Calculated properties

Compound & Symmetry & Case & Method & Result \\
\hline
TiS$_2$ & P$\bar{3}$m1 & - & PBE+D3(BJ) & min. optical phonon freq. at Γ (imag. as negative) 165.8 1/cm \\
Mo$_3$VS$_7$Se & Cm & under an applied pressure of 4 GPa & GFN1-xTB (tight binding) & cell volume per atom 16.1 Å³ per atom \\